PET-MAD-S 1.6 (machine-learned potential) gives Zr6N6TeS2 (space group P-31m, trigonal) a formation energy of -1.87 eV/atom.
r2SCAN meta-GGA predicts that Cu4AgSn (space group C2, monoclinic) has a formation energy of 0.09 eV/atom.
SCAN gives cubic perovskite AgZnF3 a formation energy of -1.97 eV/atom.
r2SCAN meta-GGA gives VSi4C4Sn (space group Cm, monoclinic) (remark: doubtful: it includes the strain energy of another functional's geometry) a formation energy of 0.17 eV/atom.
MACE-MPA-0 (machine-learned potential) gives RbAgRuCl6 (space group P312) a formation energy of -0.97 eV/atom.
DFT-LDA predicts that LuTa3O9 (space group Pnma) (remark: doubtful: it includes the strain energy of another functional's geometry) has a formation energy of -3.40 eV/atom.
HSE06 hybrid DFT predicts that Cs4CdAs2 (space group R-3m, rhombohedral) has a formation energy of -0.47 eV/atom.
r2SCAN meta-GGA predicts that Ru4AgGa5 (space group P4/mmm, tetragonal) has a formation energy of -0.26 eV/atom.
r2SCAN meta-GGA predicts that Ti6Ga2C (space group Fm-3m, cubic) (remark: doubtful) has a formation energy of -0.53 eV/atom.
r2SCAN meta-GGA predicts that Sr2SnTe3 (space group P-3m1, trigonal) has a formation energy of -1.41 eV/atom.
optPBE-vdW predicts that CaZn (space group Pnma, orthorhombic) has a formation energy of -0.31 eV/atom.
r2SCAN meta-GGA gives La6Co2Pd (space group P-31m, trigonal) (P-31m order with 33% unlike pairs) a formation energy of -0.12 eV/atom.
r2SCAN meta-GGA gives Ba2MnTeO6 (space group P4/mmm, tetragonal) a formation energy of -2.23 eV/atom.
r2SCAN meta-GGA gives Sr2RuAgZn6 (space group C2/m) a formation energy of -0.13 eV/atom.
PET-OMAD-S (machine-learned potential) predicts that In2Ga2AsSb3 (space group P4mm, tetragonal) has a formation energy of 0.06 eV/atom.
HSE06 hybrid DFT gives Nb2PtAl3 (space group P6_3/mmc, hexagonal) (remark: doubtful: it includes the strain energy of another functional's geometry) a formation energy of -0.82 eV/atom.
HSE06 hybrid DFT gives ordered Hf1.5Ti0.5O (space group C2/m, monoclinic) a formation energy of -1.78 eV/atom.
HSE06 hybrid DFT predicts that Ba2Pb4HfO8 (space group I4/mmm, tetragonal) has a formation energy of -1.91 eV/atom.
PET-OMAD-S (machine-learned potential) gives Y3Pd2Mg4 (space group C2/m, monoclinic) a formation energy of -0.42 eV/atom.
r2SCAN meta-GGA predicts that LaNiCu2 (space group R3m, rhombohedral) has a formation energy of -0.20 eV/atom.
HSE06 hybrid DFT gives Zn7CuO8 (space group P4/mmm, tetragonal) a formation energy of -1.29 eV/atom.
HSE06 hybrid DFT predicts that Hf2MnPt9 (space group P4/mmm, tetragonal) has a formation energy of -1.06 eV/atom.
r2SCAN meta-GGA gives ordered Ta0.5Nb0.5W3 (space group Amm2, orthorhombic) a formation energy of -0.08 eV/atom.
r2SCAN+D3(BJ) predicts that Cu2VSeS3 (space group Cm, monoclinic) has a formation energy of -0.58 eV/atom.
PET-MAD-S 1.6 (machine-learned potential) gives In4B2Sb3As3 (space group P-4m2) a formation energy of 0.08 eV/atom.
DFT-LDA gives Cs2LiLuI6 (space group Fm-3m) (remark: doubtful: it includes the strain energy of another functional's geometry) a formation energy of -1.73 eV/atom.
r2SCAN meta-GGA gives CaLa2HfO6 (space group R-3, rhombohedral) a formation energy of -3.73 eV/atom.
DFT-LDA predicts that CsCl-type VRu (started as P4/mmm) has a formation energy of -0.19 eV/atom.
OFR2 predicts that GeSi2C2Sn (space group I-4m2, tetragonal) (remark: doubtful: it includes the strain energy of another functional's geometry) has a formation energy of 0.40 eV/atom.
DFT-LDA gives RhNiSi3Ge (space group P21/m) (remark: doubtful: it includes the strain energy of another functional's geometry) a formation energy of -0.42 eV/atom.
PET-OMat-S (machine-learned potential) predicts that BaFeN3 (space group Pmc2_1, orthorhombic) has a formation energy of -0.45 eV/atom.
PET-OMAD-S+D3(BJ) (machine-learned potential) gives Mg3Hg3Se4Te2 (space group P3m1, trigonal) a formation energy of -0.55 eV/atom.